Calculated properties

* hexagonal gallium nitride, Ga-site Mn adjacent to Ga-site Zn (Mn(Ga)–Zn(Ga)), charge +1, spin 1, about Cs symmetry, nucleus: Ga with 4 N at 1.93 to 2.02 Å, 3.2 Å from the atom with the most spin, mean of 2 alike: r2SCAN on HSE06 geometries ⁶⁹Ga quadrupole coupling constant 23.1 MHz, ∫(ρ↑ − ρ↓) dV over the atom's Voronoi cell 0.009 electrons